* single W adatom on Ru(0001) with Co in a quarter of its top layer: RPBE (remark: the same calculation in r2SCAN+rVV10 missed its lab check on metal adatoms; the added element's arrangement is assumed) adsorption energy from the free atom (negative if bound) -6.354 eV
* a single Co adatom on Ta(110) under 1.5% of biaxial compression: RPBE (remark: the same calculation in r2SCAN+rVV10 missed its lab check on metal adatoms; functionals disagree on its spin) adsorption energy from the free atom (negative if bound) -4.398 eV
* lone O ad-atom on Pt(111): PBEsol (remark: not checked against measurements) adsorption energy from the free atom (negative if bound) -4.710 eV
* a single Ir adatom on Ir(111) with Zr in a quarter of its top layer: RPBE (remark: the same calculation in r2SCAN+rVV10 missed its lab check on metal adatoms; functionals disagree on its spin; the added element's arrangement is assumed) adsorption energy from the free atom (negative if bound) -5.187 eV
* single adatom of Ru on a one-layer-thick MoS2 sheet: rev-vdW-DF2 (remark: the same calculation in r2SCAN+rVV10 missed its lab check on metal adatoms) adsorption energy from the free atom (negative if bound) -3.191 eV
* a single Mo adatom on two layers of pseudomorphic Co on Cu(111): PBEsol (remark: the same calculation in r2SCAN+rVV10 missed its lab check on metal adatoms; the added element's arrangement is assumed) adsorption energy from the free atom (negative if bound) -5.034 eV
* single W adatom on diamond(111), with one H on each top C atom: HSE06+D3(BJ)//r²SCAN+rVV10 (remark: the same calculation in r2SCAN+rVV10 missed its lab check on metal adatoms; a lower site between the capping atoms may have been missed) adsorption energy from the free atom (negative if bound) -0.535 eV
* isolated W adatom on 1 ML pseudomorphic Mo/W(110): RPBE (remark: the same calculation in r2SCAN+rVV10 missed its lab check on metal adatoms; the added element's arrangement is assumed) adsorption energy from the free atom (negative if bound) -6.053 eV
* lone Co ad-atom directly on GaAs(110), with no layer in between: PBEsol (remark: the same calculation in r2SCAN+rVV10 missed its lab check on metal adatoms; it lies within the top layers, so is no ordinary adatom) adsorption energy from the free atom (negative if bound) -4.026 eV
* single Ru adatom on Mo(110) with Mg in a quarter of its top layer: r²SCAN+rVV10 (remark: this method missed its lab check on metal adatoms; the added element's arrangement is assumed) adsorption energy from the free atom (negative if bound) -6.272 eV
* a single W adatom on bare MgO(100): HSE06+D3(BJ)//r²SCAN+rVV10 (remark: the same calculation in r2SCAN+rVV10 missed its lab check on metal adatoms) adsorption energy from the free atom (negative if bound) -1.697 eV
* lone Ta ad-atom on Ti(0001): RPBE (remark: the same calculation in r2SCAN+rVV10 missed its lab check on metal adatoms) adsorption energy from the free atom (negative if bound) -5.524 eV
* a single Ir adatom on Rh(100): r²SCAN+rVV10 (remark: this method missed its lab check on metal adatoms; the program warned about an electronic state; functionals disagree on its spin) adsorption energy from the free atom (negative if bound) -6.171 eV
* lone F ad-atom directly on AlN(10-10), with no layer in between: PBEsol (remark: not checked against measurements) adsorption energy from the free atom (negative if bound) -4.752 eV
* a single Cu adatom on Co(0001) with Ti in a quarter of its top layer: r²SCAN+rVV10 (remark: this method missed its lab check on metal adatoms; the added element's arrangement is assumed) adsorption energy from the free atom (negative if bound) -3.856 eV
* lone Ru ad-atom on Nb(110): r²SCAN+rVV10 (remark: this method missed its lab check on metal adatoms) adsorption energy from the free atom (negative if bound) -6.257 eV
* lone Cu ad-atom on Zr(0001): r²SCAN+rVV10 (remark: this method missed its lab check on metal adatoms; the slab's magnetism may be an artefact) adsorption energy from the free atom (negative if bound) -3.754 eV
* single Au adatom on Au(111) under 3% biaxial compressive strain: RPBE (remark: the same calculation in r2SCAN+rVV10 missed its lab check on metal adatoms) adsorption energy from the free atom (negative if bound) -1.881 eV
* a single Ni adatom on Si(100)-(2×1), with one H on each dimer atom: r²SCAN+rVV10 (remark: this method missed its lab check on metal adatoms; the adatom is metastable, as it's lower once it enters or rearranges the surface; it lies within the top layers, so is no ordinary adatom) adsorption energy from the free atom (negative if bound) -4.134 eV
* lone Cu ad-atom on Ag(111): PBEsol (remark: the same calculation in r2SCAN+rVV10 missed its lab check on metal adatoms) adsorption energy from the free atom (negative if bound) -2.755 eV
* lone Ti ad-atom on Al(111): r²SCAN+rVV10 (remark: this method missed its lab check on metal adatoms) adsorption energy from the free atom (negative if bound) -2.951 eV
* Mo/WC(0001) (W-terminated, clean), single adatom: RPBE (remark: the same calculation in r2SCAN+rVV10 missed its lab check on metal adatoms) adsorption energy from the free atom (negative if bound) -4.377 eV
* lone oxygen adatom on otherwise adsorbate-free β-Si3N4(0001): PBEsol (remark: not checked against measurements; the surface is metastable, as it has a lower form) adsorption energy from the free atom (negative if bound) -4.464 eV
* single H adatom on bare rutile TiO2(110): rev-vdW-DF2 (remark: not checked against measurements; depends on the slab's thickness) adsorption energy from the free atom (negative if bound) -2.761 eV